| Compound | Symmetry | Case | Method | Heat of formation [eV per atom] | lab value |
|---|---|---|---|---|---|
| Sn₂Hf₅Te₂S₁₀ | C2/m, No. 12 | non-spin-polarized | r²SCAN+rVV10 | -1.4 | - |
| PdKO | Cmme, No. 67 | - | vdW-DF3-opt2 | -0.8 | - |
| PbTl₃PtRb | Pmm2, No. 25 | - | HSE06 | -0.1 | - |
| KPt2ScS6 | P-31m | - | r²SCAN+rVV10 | -1.0 | - |
| BaThS6 | Pm-3 | - | r2SCAN | -1.5 | - |
| β-Pb3(PO4)2 | R-3m | - | r2SCAN | -2.1 | Pb3(PO4)2 (C2/c): formation enthalpy = -620.3 kcal/mol (single crystal, 298 K) |
| Ir₂Se₂BrCl | P3m1, No. 156 | - | r²SCAN+rVV10 | -0.4 | - |
| Al₃Rh₄Fe | I4/mmm, No. 139 | - | r2SCAN | -0.9 | - |
| TiCoNaO₄ | P6̄, No. 174 | - | r2SCAN | -2.3 | - |
| Na5Co7F24 | P-1 | - | r²SCAN+U | -2.5 | - |
| MoFeF₆ | Imma, No. 74 | - | r²SCAN+U | -2.7 | - |
| KRhTe2 | R-3m | - | r2SCAN | -0.7 | - |
| monoclinic V₆C₅ | C2/m, No. 12 | - | r2SCAN | -0.7 | - |
| SnIrRhLaGe | P4/nmm, No. 129 | - | r2SCAN | -0.8 | - |
| cubic ZnSe | - | - | PBE | -0.7 | formation enthalpy = -163 kJ/mol (298 K) |
| AuSbTe | P3m1 | - | r²SCAN+rVV10 | -0.1 | - |
| YRbS₂ | R3̄m, No. 166 | - | PBE | -1.9 | - |
| Nb₂N₃ | Pnma, No. 62 | - | PBE | -0.9 | - |
| VPS3 | C2/m | - | HSE06+D3 | -0.9 | - |
| Nb9Se | P21/m | - | r2SCAN | -0.2 | - |
| Co6OF11 | Amm2 | - | r²SCAN+U | -2.2 | - |
| RhLaTe | P2₁3, No. 198 | - | r2SCAN | -1.0 | - |
| ScLaGe₃ | P6₃/mmc, No. 194 | - | r2SCAN | -0.8 | - |
| CoTiGeH | P4/nmm, No. 129 | - | r2SCAN | -0.4 | - |